First-principles data

| Compound | Symmetry | Case | Method | Remark | Result |
|---|---|---|---|---|---|
| c-boron nitride | - | substitutional C on the N site, total magnetization (μB): 1 for q = 0, 0 for q = -1 | HSE | from an extrapolated curve; such values missed their lab check | energy released on relaxing charge state 0 from the equilibrium geometry of charge state -1 to its own 0.64 eV; Huang–Rhys factor on the q = 0 potential energy surface, starting from the q = -1 structure 5.5 |
| polar orthorhombic Hf0.5Zr0.5O2(111) thin film (space group Pca2_1) with iridium (111) top and bottom electrodes shorted together | - | 6 cation planes thick, ordered alloy, fcc Ir strained to fit the film, abrupt single-domain model, polarization counted from cubic fluorite, with 1/2 O removed for each outermost cation at its top interface, polarized away from the top interface | TASK on r2SCAN+rVV10 geometries | the same calculation in HSE06 missed its lab check | electron Schottky barrier height with polarization pointing away from the interface 2.37 eV; φ_Bn at the interface where P points from the film into the electrode 2.70 eV; hole injection barrier at the electrode from which the polarization points away 2.93 eV; hole injection barrier at the electrode to which the polarization points 2.60 eV |
| 2H-WSe2 | P63/mmc | O on Se's site next to interstitial H, 2H polytype, at the measured lattice, charge 0, C3v symmetry, local vibrational mode: the highest of 4, mainly a stretch of O-H | r²SCAN | a nearby empty level may soften the modes too much; the harmonic and anharmonic values are both rough | anharmonic fundamental wavenumber without mode coupling 2898 cm^-1; anharmonic v = 0 → 2 transition wavenumber 5230 cm^-1; anharmonically corrected fundamental band position after H-to-D exchange 2205 cm^-1; anharmonic H/D frequency ratio 1.314; percentage change in wavenumber from harmonic to anharmonic -12.6 % |
| ferroelectric lithium niobate | R3c | substitutional Co on the Nb site | r²SCAN | this charge state isn't settled | μ_Co in the PAW sphere at defect charge state q = +5 0.97 Bohr magnetons; μ_Co in the PAW sphere at defect charge state q = +3 0.85 Bohr magnetons; μ_Co in the PAW sphere at defect charge state q = +1 1.47 Bohr magnetons; μ_Co in the PAW sphere at defect charge state q = -3 2.63 Bohr magnetons |